crystal & symmetry & case & method & remark & ΔE$_{sub}$ [eV] \\
\hline
trigonal AlAsIn$_{2}$Sb$_{2}$ & #156 & tin substitutional on indium (next to 1 As and 3 Sb), 1 in every 8 substituted & PET-OMat-S (machine-learned potential) & - & 0.33 \\
monoclinic CdMgO$_{8}$Zn$_{6}$ & #8 & nitrogen substitutional on oxygen (site 2 of 6), 1 in every 16 substituted & SevenNet-0 (machine-learned potential) & - & 4.26 \\
wurtzite MgTe & #186 & bromine substitutional on tellurium, biaxial ε$_{∥}$ = -0.5% on (0001), doping level 1/18 & PBE & - & 0.94 \\
rhombohedral GaIn$_{2}$N$_{5}$Sc$_{2}$ & #160 & sulfur substitutional on nitrogen (next to 3 In and 3 Sc), 1 in every 20 substituted & rVV10 & doubtful: it includes the strain energy of another functional's geometry & 1.45 \\
cubic ordered Zr$_{0.75}$Ti$_{0.25}$N & #221 & molybdenum substitutional on titanium, 1 in every 4 substituted & PBE & doubtful & 2.78 \\
cubic Br$_{6}$Cs$_{2}$Se & #225 & strontium substitutional on cesium, 1 in every 8 substituted & PBE & doubtful: it includes the strain energy of another functional's geometry & -0.69 \\
trigonal Al$_{4}$S$_{2}$SeTe & #156 & tin substitutional on aluminum (site 3 of 4), 1 in every 16 substituted & r²SCAN+rVV10 & doubtful & 1.32 \\
orthorhombic GaLiSe$_{2}$ & #33 & iodine substitutional on selenium (site 1 of 2), 1 in every 16 substituted & PBEsol+D3(BJ) & doubtful: it includes the strain energy of another functional's geometry & 1.07 \\
hexagonal GaN$_{5}$Sr$_{6}$ & #193 & carbon substitutional on nitrogen (3-fold site), 1 in every 10 substituted & SevenNet-0 (machine-learned potential) & - & 2.57 \\
monoclinic AlAs$_{3}$Ga$_{5}$P$_{3}$ & #6 & bismuth substitutional on arsenic (site 2 of 3), 1 in every 6 substituted & WC & doubtful: it includes the strain energy of another functional's geometry & 1.39 \\
Y2CN3Br & Cmmm & S substituting for N (next to 4 Y), 1 in 12 & PBEsol & doubtful: it includes the strain energy of another functional's geometry & 1.91 \\
monoclinic Se$_{4}$SnTi & #10 & bismuth substitutional on tin, 1 in every 4 substituted & PBE+D3(BJ) & - & 0.36 \\
ilmenite-type GeMnO$_{3}$ & #148 & indium substitutional on germanium, 1 in every 8 substituted & PBEsol & - & 0.75 \\
hexagonal C$_{2}$SiZr & #186 & lanthanum substitutional on zirconium, 1 in every 8 substituted & PBEsol & - & 2.72 \\
rhombohedral MoRh$_{3}$Zr$_{2}$ & #166 & tantalum substitutional on zirconium, biaxially strained by -1.5% in the (0001) plane ({111} in cubic notation), substituted fraction 1/8 & RPBE & doubtful: it includes the strain energy of another functional's geometry & 0.95 \\
A15 SnTa$_{3}$ & - & zirconium substitutional on tantalum, 1 in every 24 substituted & PBE & - & -0.09 \\
HfMoCN & P3 & Ru substituting for Mo (6-fold site), 1 in 9 & RPBE & doubtful: it includes the strain energy of another functional's geometry & 1.91 \\
monoclinic AsGa$_{7}$P$_{6}$ & #8 & aluminum substitutional on gallium (site 2 of 4), 1 in every 14 substituted & SevenNet-0 (machine-learned potential) & - & -0.48 \\
hexagonal Bi$_{2}$CCa$_{3}$Ti & #187 & sulfur substitutional on bismuth, 1 in every 8 substituted & PBE & doubtful & -1.48 \\
KNaI2 & R-3m & Te substituting for I, 1 in 14 & PET-OMat-S (machine-learned potential) & - & 2.18 \\
monoclinic ordered Ge$_{0.75}$Si$_{0.25}$O$_{2}$ & #12 & antimony substitutional on silicon, 1 in every 4 substituted & PET-OMat-S (machine-learned potential) & - & 4.21 \\
trigonal ordered CdCl$_{1.5}$Br$_{0.5}$ & #156 & selenium substitutional on bromine, 1 in every 4 substituted & MACE-MPA-0 (machine-learned potential) & doubtful: it includes the strain energy of another functional's geometry & 1.81 \\
Pt4SSe6Te & P3m1 & As substituting for Se (site 3 of 6), 1 in 24 & r2SCAN & doubtful: it includes the strain energy of another functional's geometry & 0.13 \\
AlCu & P-6m2 & Si substituting for Al, 1 in 18 & PBE & doubtful & 0.76 \\